* solution-phase oxidation by HO₂⁻ of the Si–Si linkage in SiH₂(OH)–SiH₂OH (a cluster mimicking silicon, with water as solvent), 3 extra explicit H2O, [etchant] = 1 M, multistep oxidation pathway: LC-ωPBE-D3(BJ)/SMD//B3LYP-D4 (remark: this method missed its lab check) Δ‡G at 25 °C (greatest increase from the reactants or any preceding local minimum) 58.0 kJ/mol, lg(k/s⁻¹) per bond from Eyring theory at 25 °C and c(etchant) = 1 mol/L 2.6
* aqueous-phase silicon–germanium bond oxidation of Si(OSiH₃)(GeH₃)₂-GeH₃ (a model cluster for SiGe covered by its native oxide) with H₂O₂ as the oxidant, 3 extra explicit H2O, [etchant] = 1 M, multistep oxidation pathway: PBE0-D3(BJ)/SMD//B3LYP-D4 (remark: this method missed its lab check; ωB97M-V's barriers for Ge and SiGe are far above those from measured etch rates) Δ‡G at 25 °C (greatest increase from the reactants or any preceding local minimum) 88.2 kJ/mol, lg(k/s⁻¹) per bond from Eyring theory at 25 °C and c(etchant) = 1 mol/L -2.7
* acetic acid-induced Hf–O scission in Hf(OH)₃-OHf(OH)₃ (a cluster mimicking HfO₂) in aqueous medium, with 3 extra explicit water molecules and 1 M etchant, route where the new group first attaches to the metal: PBE0-D3(BJ)/SMD//B3LYP-D4 (remark: this method missed its lab check; the metal has fewer neighbors than in many solids, so may react far more easily than its film; the metal may hold too few waters; ωB97M-V's barriers on metals are below measured ones; forms with a further bridge, which can be much lower, were left out) Δ‡G at 25 °C (greatest increase from the reactants or any preceding local minimum) 47.6 kJ/mol, lg(k/s⁻¹) per bond from Eyring theory at 25 °C and c(etchant) = 1 mol/L 4.5
* the aqueous cleavage of the Ti-O bond of Ti(OH)3-OSi(OH)3 (a cluster model of a silicate of Ti) by H2O2 (keeping its O-O bond), 3 further explicit waters, etchant at 1 mol/L, an alternative to the lowest path found, a path on which the metal first binds the new group: ωB97M-V/C-PCM//B3LYP-D4 (remark: this method missed its lab check; the metal has fewer neighbors than in many solids, so may react far more easily than its film; the metal may hold too few waters; ωB97M-V's barriers on metals are below measured ones; forms with a further bridge, which can be much lower, were left out) Δ‡G at 25 °C (greatest increase from the reactants or any preceding local minimum) 60.3 kJ/mol
* attack by H₃PO₄(aq) on the SiON model cluster Si(OSiH₃)₂(NH₂)-NHSiH₃ with rupture of the Si–N bond, microsolvated by 3 extra waters, 1 mol/L etchant, associative route: LC-ωPBE-D3(BJ)/SMD//B3LYP-D4 (remark: this method missed its lab check; probably overstates the barrier, as another protonated group would leave first; ωB97M-V's Si-N barriers are far below those from measured etch rates) Δ‡G at 25 °C (greatest increase from the reactants or any preceding local minimum) 22.5 kJ/mol, lg(k/s⁻¹) per bond from Eyring theory at 25 °C and c(etchant) = 1 mol/L 8.9
* Y-O bond breaking by HF₂⁻(aq) in Y₂O₃ modeled as an Y(OH)₂(H₂O)-OY(OH)₂(H₂O) cluster, with 3 more explicit water molecules and 1 mol dm⁻³ etchant, entering group attaches to the metal first, not the most favourable route found: PBE0-D3(BJ)/SMD//B3LYP-D4 (remark: this method missed its lab check; the metal has fewer neighbors than in many solids, so may react far more easily than its film; the metal may hold too few waters; ωB97M-V's barriers on metals are below measured ones; forms with a further bridge, which can be much lower, were left out) Δ‡G at 25 °C (greatest increase from the reactants or any preceding local minimum) 41.8 kJ/mol
* aqueous cleavage of the Si-O bond of Si(OSi(OH)3)F2-OSi(OH)3 (a cluster model of SiO2) by water, 3 additional explicit water molecules, pure water, associative pathway, not the lowest one found: ωB97M-V/SMD//B3LYP-D4 (remark: this method missed its lab check) Δ‡G at 25 °C (greatest increase from the reactants or any preceding local minimum) 39.2 kJ/mol
* breaking of a residual Si–Cl bond in SiO₂ (modeled as a Si(OSiH₃)₃-Cl cluster) by HF₂⁻ in water, 3 additional explicit water molecules, 1 M etchant, direct pathway without an adduct, not the lowest path found: LC-ωPBE-D3(BJ)/SMD//B3LYP-D4 (remark: this method missed its lab check) Δ‡G at 25 °C (greatest increase from the reactants or any preceding local minimum) 58.7 kJ/mol
* aqueous oxidation of the Si-B bond of SiH2(OH)-BH3⁻ (a cluster model of boron-doped silicon) by HO2⁻, one-step oxidation pathway at c_etchant = 1 M, model with 3 additional explicit H₂O: PBE0-D3(BJ)/SMD//B3LYP-D4 (remark: this method missed its lab check; continuum solvation is poor at so high a charge) Δ‡G at 25 °C (greatest increase from the reactants or any preceding local minimum) 80.4 kJ/mol, lg(k/s⁻¹) per bond from Eyring theory at 25 °C and c(etchant) = 1 mol/L -1.3
* Si-Si oxidation in the SiH₂(OH)-Si(OH)₃ silicon cluster model by H₂O₂(aq), 3 extra explicit H2O, [etchant] = 1 M, multistep oxidation pathway: PBE0-D3(BJ)/SMD//B3LYP-D4 (remark: this method missed its lab check) Δ‡G at 25 °C (greatest increase from the reactants or any preceding local minimum) 73.7 kJ/mol, lg(k/s⁻¹) per bond from Eyring theory at 25 °C and c(etchant) = 1 mol/L -0.1
* Si–Cl bond cleavage in SiCl₃-Cl by HF₂⁻ in aqueous solution, microsolvated by 3 extra waters, 1 mol/L etchant, associative route: ωB97M-V/C-PCM//B3LYP-D4 (remark: this method missed its lab check) Δ‡G at 25 °C (greatest increase from the reactants or any preceding local minimum) 46.2 kJ/mol, lg(k/s⁻¹) per bond from Eyring theory at 25 °C and c(etchant) = 1 mol/L 4.7
* the aqueous cleavage of the Si-C bond of Si(OSiH3)(OH)2-CH3 (a cluster model of a low-k organosilicate) by water, 3 further explicit waters, in pure water, associative path: r2SCAN-D4/SMD//B3LYP-D4 (remark: this method missed its lab check; a lower path may exist) Δ‡G at 25 °C (greatest increase from the reactants or any preceding local minimum) 180.0 kJ/mol, log₁₀(k_TST/s⁻¹) per bond (pure H₂O, 25 °C) -18.7
* Si–C cleavage reaction of Si(OH)₃-CH₂SiH₃ (a cluster modeling SiC or SiCO) with HF in water, 3 more waters included explicitly, 1 mol dm⁻³ etchant, proceeds dissociatively: ωB97M-V/SMD//B3LYP-D4 (remark: this method missed its lab check) Δ‡G at 25 °C (greatest increase from the reactants or any preceding local minimum) 156.4 kJ/mol, lg(k/s⁻¹) per bond from Eyring theory at 25 °C and c(etchant) = 1 mol/L -14.6, Eyring log(k_2/M⁻¹ s⁻¹) per bond at 25 °C and infinite dilution -14.6
* HF/H₃O⁺ pathway for Si–O cleavage of the SiO_xN_y model cluster Si(NH₂)₂(OH)-OSiH₃ in water, associative alternative to the most favorable pathway found, 1 M etchant as a preformed complex, 3 added explicit waters: ωB97M-V/C-PCM//B3LYP-D4 (remark: this method missed its lab check; rough, as a constrained structure stands in for a saddle) Δ‡G at 25 °C (greatest increase from the reactants or any preceding local minimum) 44.4 kJ/mol
* aqueous cleavage of the Si-Si bond of SiH-Si under the dimer of a nine-atom cage cut from Si(100) and capped with H (a cluster model of silicon) by water, +3 explicit H2O, pure H2O, direct, no adduct: r2SCAN-D4/SMD//B3LYP-D4 (remark: this method missed its lab check) Δ‡G at 25 °C (greatest increase from the reactants or any preceding local minimum) 124.1 kJ/mol, log₁₀(k_TST/s⁻¹) per bond (pure H₂O, 25 °C) -8.9
* the aqueous oxidation of the Si-Si bond of Si(SiH3)2(OH)-SiH3 (a cluster model of silicon) by peracetic acid with HF, 3 further explicit waters, etchant at 1 mol/L, its parts already together, an alternative to the lowest path found, one-step oxidation: LC-ωPBE-D3(BJ)/SMD//B3LYP-D4 (remark: this method missed its lab check) Δ‡G at 25 °C (greatest increase from the reactants or any preceding local minimum) 108.1 kJ/mol
* aqueous oxidation of the Si-Si bond of SiH2(OH)-Si(GeH3)3 (a cluster model of SiGe) by peracetic acid, +3 explicit H₂O, c(etchant) = 1 mol/L, stepwise oxidation, alternative to the most favorable path found: ωB97M-V/C-PCM//B3LYP-D4 (remark: this method missed its lab check) Δ‡G at 25 °C (greatest increase from the reactants or any preceding local minimum) 96.2 kJ/mol
* Si(OH)₃–CH₃ + HF·H₃O⁺ (aqueous Si–C cleavage, low-k OSG cluster model), associative mechanism, 3 additional explicit waters, preformed etchant complex at 1 mol/L: ωB97M-V/SMD//B3LYP-D4 (remark: this method missed its lab check) Δ‡G at 25 °C (greatest increase from the reactants or any preceding local minimum) 157.7 kJ/mol, log10(k_Eyring/s⁻¹) per bond at 25 °C with 1 mol/L pre-associated etchant -14.8
* the aqueous cleavage of the Sn-O bond of Sn(OH)2F-OSn(OH)3 (a cluster model of SnO2) by acid hydrolysis with H3O⁺, 3 further explicit waters, etchant at 1 mol/L, hydrolysis: r2SCAN-D4/SMD//B3LYP-D4 (remark: this method missed its lab check; the metal has fewer neighbors than in many solids, so may react far more easily than its film; the metal may hold too few waters; ωB97M-V's barriers on metals are below measured ones; forms with a further bridge, which can be much lower, were left out) Δ‡G at 25 °C (greatest increase from the reactants or any preceding local minimum) 44.5 kJ/mol, lg(k/s⁻¹) per bond from Eyring theory at 25 °C and c(etchant) = 1 mol/L 5.0
* HCl-mediated Sn–O bond scission in the SnO₂ model cluster Sn(OH)₃-OSn(OH)₃ in water, 3 additional explicit water molecules, 1 M preassociated etchant, incoming ligand binds to the metal first: ωB97M-V/SMD//B3LYP-D4 (remark: this method missed its lab check; the metal has fewer neighbors than in many solids, so may react far more easily than its film; the metal may hold too few waters; ωB97M-V's barriers on metals are below measured ones; forms with a further bridge, which can be much lower, were left out) Δ‡G at 25 °C (greatest increase from the reactants or any preceding local minimum) 46.4 kJ/mol, log10(k_Eyring/s⁻¹) per bond at 25 °C with 1 mol/L pre-associated etchant 4.7
* GeH(GeH₃)₂-H oxidation at the Ge-H bond (Ge cluster model, oxidant: AcOOH, solvent: water), one-step oxidation pathway at c_etchant = 1 M, model with 3 additional explicit H₂O: r2SCAN-D4/SMD//B3LYP-D4 (remark: this method missed its lab check; B3LYP-D4 and ωB97M-V disagree, so the saddle may be misplaced; ωB97M-V's barriers for Ge and SiGe are far above those from measured etch rates) Δ‡G at 25 °C (greatest increase from the reactants or any preceding local minimum) 64.0 kJ/mol, lg(k/s⁻¹) per bond from Eyring theory at 25 °C and c(etchant) = 1 mol/L 1.6
* Ga-As bond breaking by OH⁻(aq) in GaAs modeled as a Ga(OH)₂(H₂O)-AsH₂ cluster, 1 further explicit water, etchant at 1 mol/L, hydrolysis: LC-ωPBE-D3(BJ)/SMD//B3LYP-D4 (remark: this method missed its lab check; the metal has fewer neighbors than in many solids, so may react far more easily than its film; the metal may hold too few waters; with so few waters the separated reactants lie too high, so the etchant seems too reactive; ωB97M-V's barriers on metals are below measured ones) Δ‡G at 25 °C (greatest increase from the reactants or any preceding local minimum) 95.0 kJ/mol, lg(k/s⁻¹) per bond from Eyring theory at 25 °C and c(etchant) = 1 mol/L -3.9
* SiF₃–CH₃ + F⁻(aq) (Si–C cleavage, low-k OSG cluster model), microsolvated by 3 extra waters, 1 mol/L etchant, associative route: ωB97M-V/C-PCM//B3LYP-D4 (remark: this method missed its lab check) Gibbs free energy barrier at 25 °C (largest rise from the reactants or any preceding minimum, including off-path minima) 124.0 kJ/mol, lg(k/s⁻¹) per bond from Eyring theory at 25 °C and c(etchant) = 1 mol/L -8.9
* Si(OH)₂F–OSiH₃ + H2O (aqueous Si–O cleavage assisted by H₂SO₄, SiO₂ cluster model), associative mechanism, 3 additional explicit waters, preformed etchant complex at 1 mol/L: r2SCAN-D4/SMD//B3LYP-D4 (remark: this method missed its lab check) Δ‡G at 25 °C (greatest increase from the reactants or any preceding local minimum) 62.1 kJ/mol, log10(k_Eyring/s⁻¹) per bond at 25 °C with 1 mol/L pre-associated etchant 1.9